gaseous MnS, name: manganese monosulfide | ωB97X-D3(BJ) | distance between Mn and S 2.042 Å